- monoclinic ZrO2 (space group P21/c), Ru on Zr's site, charge +1, spin 3/2, about C1 symmetry, nucleus: Zr with 7 O at 2.05 to 2.33 Å, 3.37 Å from the atom with the most spin: HSE06 hybrid DFT net spin on the atom (in its Voronoi cell) 0.004 electrons, net s spin on the atom (in its PAW sphere) 0.002 electrons, net p spin on the atom (in its PAW sphere) 0.001 electrons, net d spin on the atom (in its PAW sphere) 0.002 electrons
- wurtzite aluminium nitride, substitutional zirconium impurity at the aluminum site complexed with a substitutional titanium impurity at the aluminum site (ZrAl–TiAl), charge +1, spin 1/2, about Cs symmetry, nucleus: Al with 4 N at 1.87 to 1.90 Å, 2.96 Å from the atom with the most spin, mean of 2 alike: HSE06 hybrid DFT quadrupole coupling eQVzz/h of ²⁷Al 3.74 MHz, field-gradient asymmetry η 0.74, net spin on the atom (in its Voronoi cell) 0.002 electrons
- bare, distorted (100) surface of cubic TaN, surface Ta atom (bonded to 5 N, and to N of the adsorbate; 0.3 Å below the adsorbate-free surface's top heavy atom) beside intact adsorbed NO, θ = 0.65 nm⁻²: RPBE ΔSCF on r2SCAN+rVV10 geometries (remark: its lab check passed, but had no case like this; the thin slab distorts; the surface is metastable, as it has a lower form; the slab is probably too thin, so it may be 0.4 eV off; a bond of the surface opens) core-level Ta 4f7/2 binding-energy shift (relative to the substrate's own line) 0.05 eV
- H₂O₂* + O* → OOH* + OH* on Mo(110) (10.7 O/nm² precoverage), lateral cell area: 1.12 nm²: rev-vdW-DF2 (remark: not checked against measurements; an adsorbed state may be short-lived; a bond is so stretched that an adsorbate may be little more than its pieces; a pose with a barely broken bond is lower; includes a transfer of charge that depends on the cell, and is probably overstated; the layer has a lower arrangement that the search missed) reaction energy (each species adsorbed separately) -0.64 eV
- beta-Ga2O3 (space group C2/m), Be on Ga's site next to S on O's site, charge 0, spin 1/2, on the Ga site with 4 O at a mean 1.84 Å and the O site with 3 Ga at a mean 1.91 Å, about Cs symmetry, nucleus: Ga with 5 O at 1.93 to 2.11 Å and 1 S at 2.32 Å, 2.32 Å from the atom with the most spin, mean of 2 alike: PBEsol on HSE06 geometries (remark: this charge is never the stable one; the isotropic part lacks core polarization) isotropic ⁶⁹Ga hyperfine coupling a -45.3 MHz, axial ⁶⁹Ga hyperfine coupling b (A∥ = a + 2b) -0.57 MHz
- amorphous indium-gallium oxide (2:1 In:Ga), O atom (neighbours In at 2.07 Å (which has 5 O), In at 2.08 Å (5 O), In at 2.11 Å (6 O)), quenched sample no. 6, free of defects, convolved with a 1 eV broadening function, energies calibrated on the observed peak of ZnO: LAK with a full core hole on r2SCAN geometries (remark: not checked against measurements; a learned potential made the glass) peak cross-section of the O K-edge absorption (1st of 5 peaks) 1.24 Mb, peak cross-section of the O K-edge absorption (2nd of 5 peaks) 0.53 Mb, peak cross-section of the O K-edge absorption (3rd of 5 peaks) 0.64 Mb, peak cross-section of the O K-edge absorption (4th of 5 peaks) 0.44 Mb, peak cross-section of the O K-edge absorption (5th of 5 peaks) 0.45 Mb
- bare CoSi2(111), ending in a Si-Co-Si trilayer, ordered monolayer of the amine C12H27N (R-NH2 → RNH2*, R = dodecyl), Γ = 5.47 molecules nm⁻², 2/cell: optB88-vdW on rev-vdW-DF2 geometries (remark: not checked against measurements; not every molecule is bonded to the surface) reaction energy per molecule (from the uncoated surface and the gas, negative if favourable) -1.38 eV
- α-cristobalite SiO₂(101) slab bearing 4.9 single silanols (≡Si-OH) per square nanometer of surface, band of the bend of OH bonded to Si and Y (one mode per cell) at the reacting site after the step Y-O-H* + HfCl4 → Y-O-HfCl3* + HCl (earlier: YCp3 binds at O-H and loses Cp as CpH, then H2O replaces the grafted group's Cp with OH, releasing CpH (twice)), A_cell = 1.6 nm²: rev-vdW-DF2 (remark: such values missed their lab check in r2SCAN+rVV10; one OH had gained or lost an atom beforehand, which the equation doesn't show; the product may have lower forms) harmonic wavenumber 965 cm-1
- bixbyite In₂O₃(111), hydroxylated, bridging OH at 3.4 per nm², etch step *In + *OH + HF(g) + NH3(g) → *In-F + H2O(g) + NH3(g) (HF turning OH into H2O, with NH3 as the proton's relay), 1.78 nm² slab model: rev-vdW-DF2//r2SCAN+rVV10 (remark: not checked against measurements; a higher saddle may lie on the way; the barrier may be largely the molecule's release from another site; the saddle covers only a later part of the step) activation barrier (from the adsorbed state) 0.22 eV, transition-state energy (relative to the separated reactants) -1.61 eV
- supported In_6 cluster on bare RuO₂(110), lowest-energy flat-lying configuration: DFT (PBEsol) (remark: the slab's magnetism may be an artefact) shortest In-In distance within the cluster 2.90 Å, shortest distance to a surface O atom 2.12 Å, net Bader charge on the cluster 3.63 e, net Hirshfeld spin moment on the cluster 0.0 μB, adhesion energy against the free cluster frozen in this shape (positive if bound) 10.01 eV
- one adsorbed Zr atom on an Hf(0001) substrate: RPBE (remark: the same calculation in r2SCAN+rVV10 missed its lab check on metal adatoms; the slab's magnetism may be an artefact) adsorption energy from the free atom (negative if bound) -4.541 eV
- a Si dangling bond (backed by two O and one Si) near the interface of SiO2 on Si(111), 1.4 Å into the amorphous SiO2 from interface 1, total charge 0, reaction: Si• + HF → Si-F + H: HISS (remark: one path at one site in one model; the released atom ends up bonded, not free; not checked against measurements) energy of the initial state relative to the neutral dangling bond alone and HF in the gas -0.06 eV, energy of the transition state relative to the neutral dangling bond alone and HF in the gas 0.18 eV
- polar Pca2_1 Hf₀.₅Zr₀.₅O₂(001) slab between the Ti faces of two TiN(111) electrodes shorted together, 8 cation planes thick, ordered alloy, rock-salt TiN strained to fit the film, single domain, polarization counted from cubic fluorite, with Ge in place of all the outermost cations at its top interface, at the top electrode: RPBE on r2SCAN+rVV10 geometries (remark: the same calculation in r2SCAN+rVV10 missed its lab check; an interface reacted; includes any change in the interface's bonding) change in the electron barrier on polarization switching (pointing away from the electrode minus toward it) 0.56 eV
- alpha-Al2O3 (space group R-3c), Ca on Al's site, charge +1, spin 1, about C1 symmetry, nucleus: Al with 6 O at 1.80 to 2.05 Å, 2.0 Å from the atom with the most spin, mean of 2 alike: DD-PBE0 on HSE06 geometries (remark: the isotropic part lacks core polarization) isotropic ²⁷Al hyperfine coupling a -8.07 MHz, axial ²⁷Al hyperfine coupling b (A∥ = a + 2b) -0.29 MHz
- gallium monoarsenide (space group F4̄3m), Fe_Ga at the As core of the vacancy-type Frank partial, b = 1/3⟨111⟩, line direction ⟨110⟩, stacking fault on (111), lowest-energy core structure found, one defect per 16.0 Å of dislocation line: r2SCAN meta-GGA (remark: this method missed its lab check in Si; includes the potential of a charged line, which depends on the cell) binding energy to the dislocation (positive if they attract, charge -1) 0.54 eV
- ZrN (space group Fm-3m), O on N's site at the coherent twin boundary through the cations on (111): RPBE on r2SCAN geometries (remark: not checked against measurements; the reference site may not be converged) segregation energy (on the site nearest the fault plane, negative if bound) -0.022 eV